Computed values

Crystal & System & Method & Remark & Average mass-only phonon-defect scattering rate at 2 THz [ns⁻¹] & Average mass-only phonon-defect scattering rate at 3 THz [ns⁻¹] & Average mass-only phonon-defect scattering rate at 4 THz [ns⁻¹] & Average mass-only phonon-defect scattering rate at 6 THz [ns⁻¹] & Average mass-only phonon-defect scattering rate at 8 THz [ns⁻¹] & Average mass-only phonon-defect scattering rate at 12 THz [ns⁻¹] \\
\hline
4H-silicon carbide & Nb_C, 4H, C(k) site, q = +2, 1 unpaired e⁻, off-center Nb, no phonon-carrier scattering, n_def = 1×10²⁰ cm⁻³ & HSE06 (partly with r2SCAN force constants) + T-matrix and Boltzmann transport & the same calculation in r2SCAN missed its lab check on dopants that give free carriers; leaves out scattering by the defect's spin or reorientation; from a small supercell, whose images affect the defect strongly & 0.72 & 5.1 & 28 & 350 & 95 & 70 \\